Computed values

tetragonal Sr2Ni4SnAs3 in P-4m2, tetragonal by r²SCAN => reflectance dip wavelength 470 nm, reflectance at the dip 26 %
triclinic C14H16N2O8Zn in P-1, triclinic by r2SCAN + SOC => valence-band spin splitting 0.00 meV, linear spin-splitting coefficient for holes 0.00 eV Å, spin-splitting energy ΔE (CB) 0.00 meV, conduction band spin splitting parameter αc 0.00 eV Å
triclinic NaAuF5 in P-1, triclinic by r²SCAN => average electron effective mass 14.00 m₀
Heusler YPd2Bi by r²SCAN => average Y Bader charge 1.72 e, average Pd Bader charge -0.78 e, average Bi Bader charge -0.15 e